First-principles data

ordered Ta0.5Nb0.5W2Mo (P-4m2) by PET-MAD-S 1.6 (machine-learned potential) -> lowest optical phonon frequency at Γ (imaginary shown as negative) 114.5 cm^-1
PdNi2Ga (P4/mmm), on the lattice of PdNi2Al by r2SCAN -> average nearest-neighbor distance 2.561 Å, avg. NN distance at the Ga site (12 neighbors) 2.585 Å
ordered AlP0.8As0.2 (I-4) by mBJ (remark: doubtful) -> electron effective mass m* 0.36 m₀
Pb2BeS3 (Immm) by rVV10+SOC -> average DOS within approximately ±0.2 eV of the Fermi level 0.142 states/eV per atom
TaW2Ga (P4/mmm) by r2SCAN -> average DOS within approximately ±0.2 eV of the Fermi level 0.632 states/eV per atom, Fermi-surface average of v_F 3.618 10⁵ m/s, isotropically averaged Drude plasma energy 4.286 eV, bare in-plane plasma frequency ω_p,ab 3.544 eV, Drude plasma frequency for light polarized along c 5.477 eV, direction-averaged resistivity scaling figure of merit (ρ_0λ) 11.31 10⁻¹⁶ Ω m²
stannite Cu2HgGeTe4 by HSE06 -> heat of formation -0.23 eV/atom
CoGe2I6 (C2/m) by r2SCAN+rVV10 (remark: without LO-TO splitting) -> highest Γ-point phonon frequency 178 cm^-1
MoMgZn2 (P4/mmm) by PET-OMat-S (machine-learned potential) -> compression modulus 87 GPa
SiN2 (Pa-3) by WC -> cell volume per atom 7.4 A^3/atom
ordered NaMgAs0.5Sb0.5 (P4mm) by PBEsol+D3 -> computed bandgap energy 0.78 eV
Sc5Co4Cu (P4/mmm) by HSE06 -> heat of formation -0.21 eV/atom
CeNI (P4/nmm) by rVV10 -> cell volume per atom 25.1 A^3/atom
Cd4SSe2Te (R3m) by PBEsol -> compression modulus 50 GPa
Sc3In2Al2N7 (R-3m), under biaxial strain of +2% in the (0001) plane by PBEsol -> E_strain 12.68 meV per atom, mean in-plane stress σ_∥ (positive = tensile) 9.146 GPa
RbLiCdSeS (C2221) by optB88-vdW (remark: doubtful: it includes the strain energy of another functional's geometry) -> heat of formation -1.16 eV/atom
ordered ScTe0.5S0.5 (R3m), under biaxial strain of +2% in the (11-20) plane by r2SCAN (remark: doubtful: the average over energy may be far from the value at the Fermi level itself, and can even change the other way) -> average DOS within approximately ±0.2 eV of the Fermi level 0.222 states/eV per atom